We ran r²SCAN on HfOS (P2$_{1}$3) (ε_[001] = +3%, uniaxial) and found that its density is 8.122 g/cm³, its mean distance to the nearest neighbour is 2.235 Å, its shortest distance from Hf to its first shell of neighbours is 2.068 Å, its longest distance from Hf to its first shell of neighbours is 2.089 Å and its mean transverse strain is -0.940 %.
When KB$_{2}$BiO$_{6}$ (R$\bar{3}$) is calculated with HSE06, the density is 4.495 g/cm³, the mean distance to the nearest neighbour is 1.584 Å, the lattice constant a is 4.989 Å, the lattice constant c is 18.80 Å and the mean distance from the Bi site to its 6 nearest neighbours is 2.087 Å.
We ran r²SCAN on SrAg$_{2}$IrF$_{8}$ (P2/m) and found that its density is 6.191 g/cm³, its mean distance to the nearest neighbour is 2.141 Å, its lattice constant a is 4.232 Å, its lattice constant b is 7.480 Å, its lattice constant c is 5.524 Å and its β of the conventional cell is 96.66 °.
We ran r²SCAN on Mn2GaS4 (Fd-3m) (remark: not the ground state) and found that its density is 3.838 g/cm³, its mean distance to the nearest neighbour is 2.362 Å, its lattice constant a is 10.21 Å and its mean distance from the Mn site to its 6 nearest neighbours is 2.499 Å.
We ran HSE06 on MgSi$_{2}$O$_{5}$ (Cmcm) and found that its density is 3.526 g/cm³, its mean distance to the nearest neighbour is 1.731 Å, its lattice constant a is 3.190 Å, its lattice constant b is 9.880 Å, its lattice constant c is 9.590 Å and its mean distance from the Si site to its 6 nearest neighbours is 1.875 Å.
We ran r²SCAN on AlTaNb$_{2}$W$_{4}$ (C2/m) and found that its density is 14.17 g/cm³, its mean distance to the nearest neighbour is 2.756 Å, its lattice constant a is 5.549 Å, its lattice constant b is 9.081 Å, its lattice constant c is 5.560 Å and its β of the conventional cell is 109.2 °.
When Th3P4-type La$_{3}$Te$_{4}$ (ε_[110] = +1%, uniaxial) is calculated with r²SCAN, the density is 6.689 g/cm³, the mean distance to the nearest neighbour is 3.272 Å, the shortest distance from Te to its first shell of neighbours is 3.268 Å, the longest distance from Te to its first shell of neighbours is 3.715 Å and the mean transverse strain is -0.303 %.
When ScMnSi (P4/nmm) is calculated with GGA-PBEsol, the density is 4.565 g/cm³, the mean distance to the nearest neighbour is 2.512 Å, the lattice constant a is 3.748 Å, the lattice constant c is 6.627 Å and the mean distance from the Si site to its 9 nearest neighbours is 2.610 Å. Experimentally, ScMnSi (Fe2P type, P-62m) has a density of 4.44 g/cm³ (X-ray density, X-ray diffraction).
We ran r²SCAN on Rb3NiO2 (P42/mnm) (spins alternating (001) planes) and found that its density is 3.997 g/cm³ and its mean distance to the nearest neighbour is 2.298 Å.
When Sr$_{2}$Fe$_{2}$BiPN (Cm) is calculated with GGA-PBEsol, the density is 6.611 g/cm³, the mean distance to the nearest neighbour is 2.220 Å, the lattice constant a is 11.24 Å, the lattice constant b is 3.983 Å, the lattice constant c is 7.300 Å and the β of the conventional cell is 123.8 °.
When Cu2HgSnSSe3 (Aem2) is calculated with r²SCAN, the density is 6.184 g/cm³, the mean distance to the nearest neighbour is 2.395 Å, the lattice constant a is 8.168 Å, the lattice constant b is 8.240 Å and the lattice constant c is 11.42 Å.
When RbCsO$_{6}$ (Cmmm) is calculated with r²SCAN, the density is 3.313 g/cm³, the mean distance to the nearest neighbour is 1.721 Å, the lattice constant a is 5.833 Å, the lattice constant b is 8.297 Å, the lattice constant c is 6.511 Å and the mean distance from the Cs site to its 14 nearest neighbours is 3.188 Å.
We ran r²SCAN on Ga$_{3}$P$_{2}$As (Immm) and found that its density is 5.486 g/cm³, its mean distance to the nearest neighbour is 2.539 Å, its lattice constant a is 3.628 Å, its lattice constant b is 5.204 Å, its lattice constant c is 11.09 Å and its mean distance from the Ga site to its 6 nearest neighbours is 2.596 Å.
When MoS$_{2}$ (P6$_{3}$mc) is calculated with r2SCAN+rVV10, the density is 4.976 g/cm³, the mean distance to the nearest neighbour is 2.419 Å, the lattice constant a is 3.207 Å, the lattice constant c is 11.99 Å and the mean distance from the Mo site to its 6 nearest neighbours is 2.419 Å. When MoS2 (hexagonal, P63/mmc) is measured, the density is 5060 kg/m³, or 5.06 g/cm³ (298 K).
We ran HSE06 on Pb$_{2}$Zn$_{4}$SSe$_{5}$ (P3m1) and found that its density is 5.696 g/cm³, its mean distance to the nearest neighbour is 2.552 Å, its lattice constant a is 4.057 Å, its lattice constant c is 22.56 Å and its mean distance from the Zn site to its 4 nearest neighbours is 2.472 Å.
When HfMnAu$_{6}$ (C2/m) is calculated with r²SCAN, the density is 16.76 g/cm³, the mean distance to the nearest neighbour is 2.879 Å, the lattice constant a is 9.067 Å, the lattice constant b is 4.172 Å, the lattice constant c is 8.380 Å and the β of the conventional cell is 117.8 °.